Computed values

Within EAM (force field), β-MgPd3 (Pm-3m) is found to have a lowest optical phonon at the zone centre (negative if imaginary) of 117.0 cm⁻¹.